Calculated properties

- Ca<sub>3</sub>Co<sub>2</sub>Si<sub>4</sub>O<sub>14</sub> (C2/c): r²SCAN+U hole mass (at 6° from c) 2.6 m_e, hole mass (along b) 26 m_e, hole mass (at 6° from the normal to the bc plane) 34 m_e
- Co<sub>4</sub>Si<sub>5</sub> (P2<sub>1</sub>/m): r²SCAN unscreened plasma energy of free electrons 3.02 eV, least unscreened plasma energy over polarisations 1.56 eV, lowest plasmon 21.18 eV, sunlight absorbed by an opaque piece 54 %, daylight through a 10 nm film 25 %, width of hyperbolic range 0.12 eV
- Ba<sub>3</sub>AuIn<sub>2</sub> (C2/c): r²SCAN mean Bader charge (Ba) 1.14 e, mean Bader charge (Au) -1.34 e, mean Bader charge (In) -1.04 e
- FeTeCl<sub>7</sub> (P1): r²SCAN+U+rVV10 shifted to the HSE06 gap refractive index at 589 nm (at 40° from b) 2.04, refractive index at 589 nm (at 37° from c) 2.07, refractive index at 589 nm (at 32° from a) 2.09